Computed values

CdHg3Te4 (P-43m) | r2SCAN | ΔH$_{mix}$ relative to HgTe (F$\bar{4}$3m) and CdTe (F$\bar{4}$3m) 4.177 meV atom⁻¹
cubic ordered Cd$_{0.75}$Hg$_{0.25}$Te (P$\bar{4}$3m) | revTPSS | ΔH$_{mix}$ relative to HgTe (F$\bar{4}$3m) and CdTe (F$\bar{4}$3m) 3.236 meV atom⁻¹